Calculated properties

According to harmonic transition-state theory on r2SCAN+rVV10//rev-vdW-DF2, the reaction Mo(CH2CHCH2)Cp(CO)2* → Mo(CH2CHCH2)(CO)2* + (Cp)* on Mo(110) precovered with 11.4 O per nm² (1.75 nm² cell) (remark: the same calculation in rev-vdW-DF2 missed its lab check on clean surfaces' barriers; the layer has a lower arrangement that the search missed; the layer rearranges into a higher form than its reference, and a lower one may exist; a lower path may have been missed; only an estimate, as no saddle converged; may be too fast, as any rise to the separated fragments isn't counted; DFT didn't follow the whole path) has a log10 γ (reaction probability per gas-phase collision with the surface, no blocking by the layer, 300 °C) of -15.6.